First-principles data

## a-SiO2 with an OH site density of 4.1 sites/nm², reaction O-H* + Mo(NMe2)4 → O-Mo(NMe2)3* + HNMe2 (Mo(NMe2)4 = tetrakis(dimethylamido)molybdenum) at a full inhibitor layer of (dimethylamino)trimethylsilane (bound by SiMe3(NMe2) + H* → SiC3H9* + C2H7N; 2.8 per nm²), 1.45 nm² periodic slab, gas held at 10 Pa
transition-state theory on rev-vdW-DF2//r²SCAN+rVV10 results
remark: not checked against measurements; from a constrained structure, not a true saddle; one patch of a glass that a learned potential made; the slab has a lower form; with estimated vibrations
Arrhenius activation energy E_a with the adsorbed state as initial state, T = 250 °C: 2.71 eV
log10 of the first-order rate constant for reaction of the adsorbed species, in s⁻¹, at 250 °C: -16.3
log10(k_rev/s⁻¹) at 250 °C: 6.2
log10 of the reaction probability per impingement at T = 250 °C: -31.9